- bare CoSi2(111), ending in a Si-Co-Si trilayer, surface Co atom (bonded to 7 Si, and to Al of the adsorbate; 0.6 Å below the adsorbate-free surface's top heavy atom) beside reacted AlMe2(OiPr) (split into C4H10AlO (on Co and Si) and CH3 (on Si)), coverage 0.91 per nm²: r²SCAN+rVV10 (remark: other products may be lower) distance from Co to its nearest bonded Si neighbour 2.27 Å, max. Co-Si bond distance 2.32 Å, cobalt–aluminum bond distance to the adsorbate 2.33 Å